Simulation summary

At the OFR2 level, potassium sodium phosphide (KNa2P) (R3m) shows a calculated bandgap of 0.19 eV.

According to HSEsol, In2Ga2AsP2Sb (P2) (at 2 GPa) has a calculated bandgap of 0.61 eV.

At the hybrid DFT (HSE06) level, tetragonal zircon BiVO4 shows a calculated bandgap of 3.73 eV.

At the MS2 level, LiYPdSn intermetallic (F-43m) shows a calculated bandgap of 0.36 eV.

At the DFT (r2SCAN) level, zinc molybdenum oxide (ZnMoO4) (P21/c) (-1% biaxial strain in the (001) plane) shows a calculated bandgap of 4.63 eV. In experiments on unstrained ZnMoO4 (wolframite, P2/c), the band gap is 3.22 eV.

According to hybrid DFT (HSE06), PtCuGa4 intermetallic (P4/mmm) has a calculated bandgap of 0.00 eV.

According to GFN1-xTB (tight binding), beryllium copper chloride (BeCu2Cl4) (I-42m) has a calculated bandgap of 3.14 eV.

At the hybrid DFT (HSE06) level, SnSi3O8 (P2/m) shows a calculated bandgap of 5.13 eV.